{"compound": "atomistic model 3 of SiO2 on the (001) surface of silicon", "system": "Si atom (bonded to 3 O at 1.62 to 1.64 Å and 1 Si at 2.43 Å; 5.8 Å from the defect's centre; 1.4 Å into the amorphous SiO2 from the interface) at a regular Si-Si bond with added H (charge +1; 1.1 Å into the Si from the interface) in a stack", "method": "r2SCAN ΔSCF on HSE06 geometries", "remark": "atoms' shifts narrowly missed their lab check; one small model of the interface; the named bond stays whole, and another breaks; the frozen core made Si's shifts 12% too large in test molecules", "ΔBE (Si 2p, same atom, with defect minus without) [eV]": 0.20}